First-principles data

r²SCAN+rVV10 predicts that the Li-V-Rh-Ga compound LiVRhGa in F-43m, cubic has an atomic volume of 12.9 Å^3/atom.

r²SCAN+rVV10 gives NaTlCO<sub>3</sub> in C2/m, monoclinic a total (electronic + ionic) dielectric constant of 13.9.